- Sc2Zn3Ga3 in Pmmm, No. 47, temperature: 1600: PET-MAD, by classical dynamics at 300 K linear CTE at room temperature (MD, universal potential) 20.5 ×10⁻⁶ K⁻¹
- perovskite SrIrO3 in Pnma, (110) surface: r²SCAN specific surface energy 1.22 J/m^2
- Sb4SiTe7 in P-3m1: r2SCAN+D4 magnetic moment per atom 0.00 μ_B/atom
- K16LuBi7Cl40 in Cm, No. 8: HSEsol cell volume per atom 26.8 Å3/atom
- VNiAs in Pnma, No. 62: r²SCAN cell volume per atom 13.2 Å3/atom
- Ag2BeSiO4 in Pca21, No. 29, (1 0 1) surface plane: r²SCAN specific surface energy 0.76 J/m^2
- Ge7OsTe16 in I-4, No. 82: r2SCAN+rVV10 computed band gap 0.16 eV
- Ti6AuGa in Pm-3, No. 200: r²SCAN elongation ratio of the Wulff shape 1, degree of flatness of the equilibrium particle shape 1, area-averaged γ of the equilibrium crystal shape (ECS) 2.04 J/m^2, formation energy at a particle size of 5 nm -0.112 eV atom⁻¹, sphericity of the equilibrium crystal shape 0.98
- Ni3Zn in Pm-3m, No. 221: r2SCAN+rVV10 elongation ratio of the Wulff shape 1, degree of flatness of the equilibrium particle shape 1, area fraction of the dominant facet family in the Wulff shape 56 %, area-averaged γ of the equilibrium crystal shape (ECS) 2.298 J/m^2, formation energy at a particle size of 5 nm 0.092 eV atom⁻¹, sphericity of the equilibrium crystal shape 0.95
- TiNb2 in C2/m, No. 12: r²SCAN cell volume per atom 17.7 Å3/atom
- NbMo2O8 in P-3m1, No. 164: r²SCAN cell volume per atom 16.1 Å3/atom
- La2Te2S in Pnma, No. 62: r2SCAN+rVV10 bulk modulus B_0 59 GPa
- Cu4SiP8 in I41/a, No. 88: r2SCAN+rVV10 density 4.20 g/cm3, energy relative to the most stable decomposition products 8 meV/atom, cohesive energy E_c 4.01 eV atom⁻¹
- PtS2 in P-3m1, No. 164: HSE06+D3 ΔH_f -0.42 eV atom⁻¹ [measured: formation enthalpy -108.8 kJ/mol]
- NbCuAl2 in P4/mmm, No. 123, (2 1 1) surface plane: r²SCAN electron work function 4.34 eV
- InRhO3 in P21/c, No. 14: r²SCAN magnetic moment per atom 0.00 μ_B/atom
- rhombohedral ErOF: HSE (remark: 4f levels left out) computed band gap 6.86 eV
- Li3Pt3As2 in Cmcm, No. 63, (0 0 1) surface plane, sites: 1: RPA, on RPBE's structures adsorption energy ΔE_ads of S at the random-phase approximation (RPA) level -0.92 eV
- La2Ir2Si in C2/c, (100) surface: r²SCAN electron work function 2.45 eV
- Sc2IrO6 in P42/mnm, No. 136: HSE computed min. direct gap 1.58 eV
- ordered Mg0.25Cd0.5Zn0.25Se in I-42m, No. 121: r2SCAN+rVV10 ΔH_f -0.92 eV atom⁻¹
- Ba2MgGe2O7 in P-421m, No. 113: r2SCAN+U, scaled to measurement Mn²⁺ luminescence energy from r2SCAN+U 2.34 eV
- BaLa4O6 in Cmcm: r²SCAN magnetic moment per atom 0.00 μ_B/atom
- YTe3 in Cmcm, No. 63: r2SCAN+D4 shear modulus 23 GPa, elastic modulus (E) 59 GPa